DFT results

antiperovskite Mg$_{3}$NAs, under an applied pressure of 10 GPa
functional: LDA
theoretical energy gap: 1.56 eV

Zn2SnSiAs3P in P1
functional: r2SCAN+SOC
formation enthalpy: -0.28 eV per atom